{"formula": "potassium zinc hafnium fluoride KZnHfF₇", "sg": "Cmcm, orthorhombic", "xc": "PBE", "total magnetic moment per atom [μB per atom]": 0.0}